First-principles data

| Crystal | Case | Method | Remark | O 1s binding energy (referenced to the vacuum level of the adsorbate-free surface, calibrated to one measured line) [eV] | ΔBE(O 1s) vs. the substrate peak [eV] |
|---|---|---|---|---|---|
| (101) face of alpha-cristobalite SiO$_2$ with 2.4 O-bound trimethylsilyl groups and 2.4 OH groups per square nanometre | O atom (in a molecule with no bond to the surface; bonded to C; accepting an H bond from O) of intact adsorbed benzaldehyde, 0.61 nm⁻² coverage | PBEsol ΔSCF on r²SCAN+rVV10 geometries | its lab check passed, but had no case like this; one of several forms of this termination; at best metastable, as a reacted form is lower | 537.16 | -0.06 |
| bare amorphous Al$_2$O$_3$ substrate | O atom (bonded to C, and to Al of the surface) of intact adsorbed acetic acid, 0.90 nm⁻² coverage | HSE06 ΔSCF on r²SCAN+rVV10 geometries | one small patch, and a learned potential made the glass; at best metastable, as a reacted form is lower | 539.41 | 2.58 |
| fluorinated wurtzite ZnO(10$\bar{1}$0) with 11.9 F per nm² | surface O atom (bonded to 4 Zn; 1.6 Å below the adsorbate-free surface's top heavy atom) beside intact adsorbed aniline, 0.75 nm⁻² coverage | PBEsol ΔSCF on r²SCAN+rVV10 geometries | its lab check passed, but had no case like this; the surface is metastable, as it has a lower form; a bond of the surface opens | 537.32 | 0.13 |
| hydroxylated monoclinic HfO2(001), with 7.6 bridging OH per nm² | surface O atom (bonded to H and 2 Hf, and to Hf of the adsorbate; donating an H bond to O; 0.5 Å below the adsorbate-free surface's top heavy atom) beside intact adsorbed HfCl4, coverage 0.95 per nm² | HSE06 ΔSCF on r²SCAN+rVV10 geometries | its lab check passed, but had no case like this; partly dissociated, with a bond stretched by over 18% | 536.70 | 1.39 |